Formula & Symmetry & Case & Functional & Remark & Result \\
\hline
SiTe & C2 & sheet, 2 layers & HSE06+D3 & - & mean nearest-neighbor separation 2.450 Å; vertical distance between the top and bottom atoms 10.99 Å; mean interlayer spacing ⟨d⟩ 7.053 Å \\
orthorhombic BaZnO2(100) surface & #62 & thickness t = 6.0 Å & HSE06 & - & mean nearest-neighbor separation 2.039 Å; film thickness measured between the outermost atomic centers 4.050 Å; minimum atomic pair distance r_min 1.832 Å \\
tetragonal Co4CuAl5(101) surface & #123 & thickness t = 11.1 Å & r²SCAN & - & mean nearest-neighbor separation 2.445 Å; film thickness measured between the outermost atomic centers 10.69 Å; minimum atomic pair distance r_min 2.378 Å \\
tetragonal NiAuSn4(101) surface & #123 & thickness t = 3.7 Å & r²SCAN & - & mean nearest-neighbor separation 2.671 Å; film thickness measured between the outermost atomic centers 1.911 Å; minimum atomic pair distance r_min 2.594 Å \\
triclinic Bi4Sb2S2Te7 & #1 & 2D sheet, 2-layer & rVV10 & - & mean nearest-neighbor separation 3.014 Å; vertical distance between the top and bottom atoms 17.80 Å; mean interlayer spacing ⟨d⟩ 10.21 Å \\
cubic NbMnIrAl(110) surface & #216 & thickness t = 8.6 Å & PBEsol & - & mean nearest-neighbor separation 2.576 Å; film thickness measured between the outermost atomic centers 6.661 Å; minimum atomic pair distance r_min 2.525 Å \\
orthorhombic TiGe(001) surface & #63 & thickness t = 5.5 Å & r²SCAN & - & mean nearest-neighbor separation 2.544 Å; film thickness measured between the outermost atomic centers 4.049 Å; minimum atomic pair distance r_min 2.525 Å \\
tetragonal V5Al3(100) surface & #119 & thickness t = 3.7 Å & r²SCAN & - & mean nearest-neighbor separation 2.493 Å; film thickness measured between the outermost atomic centers 2.679 Å; minimum atomic pair distance r_min 2.346 Å \\
monoclinic Ga3Al3Sb2PAs3(010) surface & #8 & thickness t = 6.1 Å & HSE06 & - & mean nearest-neighbor separation 2.453 Å; film thickness measured between the outermost atomic centers 4.838 Å; minimum atomic pair distance r_min 2.393 Å \\
orthorhombic Zr2Ti3N5(010) surface & #71 & thickness t = 8.8 Å & r²SCAN & - & mean nearest-neighbor separation 2.110 Å; film thickness measured between the outermost atomic centers 6.894 Å; minimum atomic pair distance r_min 2.024 Å \\
orthorhombic ScHf2NiCu2Al3(010) surface & #38 & thickness t = 11.1 Å & r²SCAN & - & mean nearest-neighbor separation 2.514 Å; film thickness measured between the outermost atomic centers 9.763 Å; minimum atomic pair distance r_min 2.437 Å \\
tetragonal YbVO4(100) surface & #141 & thickness t = 7.0 Å & PBEsol & - & mean nearest-neighbor separation 1.783 Å; film thickness measured between the outermost atomic centers 6.024 Å; minimum atomic pair distance r_min 1.662 Å \\
monoclinic Zr2TaS6 & #12 & 2D sheet, 2-layer & r2SCAN+D3(BJ) & - & mean nearest-neighbor separation 2.503 Å; vertical distance between the top and bottom atoms 8.893 Å; mean interlayer spacing ⟨d⟩ 5.891 Å \\
tetragonal WRh(101) surface & #123 & thickness t = 8.9 Å & r²SCAN & - & mean nearest-neighbor separation 2.635 Å; film thickness measured between the outermost atomic centers 6.634 Å; minimum atomic pair distance r_min 2.618 Å \\
cubic CoAgAl2(110) surface & #225 & thickness t = 6.4 Å & r²SCAN & - & mean nearest-neighbor separation 2.550 Å; film thickness measured between the outermost atomic centers 4.548 Å; minimum atomic pair distance r_min 2.469 Å \\
Ba4Au3 & - & (10-11) surface slab, approximately 9 Å thick, with Sr on the outermost Ba sites & PBEsol & - & mean nearest-neighbor separation 3.155 Å; vertical distance between the top and bottom atoms 7.987 Å; substituent–host nearest-neighbor distance in the film 3.051 Å \\
ScGaAl & - & (001) surface slab, slab thickness of about 8 Å, indexed in the ordered cell, Ga atoms nearest the surface replaced with Ge & PBEsol & - & mean nearest-neighbor separation 2.650 Å; vertical distance between the top and bottom atoms 6.544 Å; substituent–host nearest-neighbor distance in the film 2.559 Å \\
Fe3Pt2Ni & P4/mmm & (110) surface, 7.5 Å film & PBEsol & - & mean nearest-neighbor separation 2.495 Å; film thickness measured between the outermost atomic centers 5.678 Å; minimum atomic pair distance r_min 2.354 Å \\
tetragonal GdScSb(100) surface & #129 & thickness t = 8.6 Å & PBEsol & - & mean nearest-neighbor separation 3.019 Å; film thickness measured between the outermost atomic centers 6.573 Å; minimum atomic pair distance r_min 2.949 Å \\
MgAg2Cu & - & (100) surface slab, film thickness ca. 10 Å, Miller indices {110} in the underlying tetragonal lattice, Au substitution at the outermost Ag positions & PBEsol & - & mean nearest-neighbor separation 2.746 Å; vertical distance between the top and bottom atoms 8.336 Å; substituent–host nearest-neighbor distance in the film 2.708 Å \\
trigonal SrRuNiO6(11-20) surface & #149 & thickness t = 7.5 Å & r²SCAN & doubtful & mean nearest-neighbor separation 1.880 Å; film thickness measured between the outermost atomic centers 7.963 Å; minimum atomic pair distance r_min 1.668 Å \\
hexagonal La2RhAs2(11-20) surface & #194 & thickness t = 4.2 Å & r²SCAN & - & mean nearest-neighbor separation 2.677 Å; film thickness measured between the outermost atomic centers 2.749 Å; minimum atomic pair distance r_min 2.433 Å \\
tetragonal TiRh2Sn(100) surface & #139 & thickness t = 6.1 Å & r²SCAN & - & mean nearest-neighbor separation 2.680 Å; film thickness measured between the outermost atomic centers 4.619 Å; minimum atomic pair distance r_min 2.637 Å \\
rhombohedral GaAlAsSb(11-20) surface & #160 & thickness t = 8.4 Å & r²SCAN & - & mean nearest-neighbor separation 2.513 Å; film thickness measured between the outermost atomic centers 7.252 Å; minimum atomic pair distance r_min 2.417 Å \\
TiSiC2 & P3m1 & (11-20) surface, 4.9 Å film & r²SCAN & - & mean nearest-neighbor separation 1.865 Å; film thickness measured between the outermost atomic centers 3.447 Å; minimum atomic pair distance r_min 1.786 Å \\
monoclinic Ag2TeO3(001) surface & #14 & thickness t = 7.2 Å & r²SCAN & - & mean nearest-neighbor separation 2.019 Å; film thickness measured between the outermost atomic centers 5.936 Å; minimum atomic pair distance r_min 1.864 Å \\
Co3Ni & Pmmn & (001) surface, 12.8 Å film & r²SCAN & - & mean nearest-neighbor separation 2.428 Å; film thickness measured between the outermost atomic centers 11.25 Å; minimum atomic pair distance r_min 2.390 Å \\
cubic Fr2NaAsBr6(110) surface & #225 & thickness t = 7.8 Å & HSE06 & - & mean nearest-neighbor separation 2.837 Å; film thickness measured between the outermost atomic centers 7.835 Å; minimum atomic pair distance r_min 2.411 Å \\
orthorhombic Co6Ni3Cu(110) surface & #38 & thickness t = 7.6 Å & r²SCAN & - & mean nearest-neighbor separation 2.390 Å; film thickness measured between the outermost atomic centers 6.987 Å; minimum atomic pair distance r_min 2.329 Å \\
monoclinic Mg2NiBr6 & #12 & 2D sheet, 1L nanosheet & HSE06+D3 & - & mean nearest-neighbor separation 2.612 Å; vertical distance between the top and bottom atoms 3.026 Å; a 3.775 Å; cell length b 19.63 Å \\
monoclinic Au3InAl(010) surface & #11 & thickness t = 8.5 Å & r²SCAN & - & mean nearest-neighbor separation 2.664 Å; film thickness measured between the outermost atomic centers 7.050 Å; minimum atomic pair distance r_min 2.598 Å \\
Ba3Mg2As4 & C2/m & (010) surface, 4.5 Å film & r²SCAN & - & mean nearest-neighbor separation 2.740 Å; film thickness measured between the outermost atomic centers 3.016 Å; minimum atomic pair distance r_min 2.405 Å \\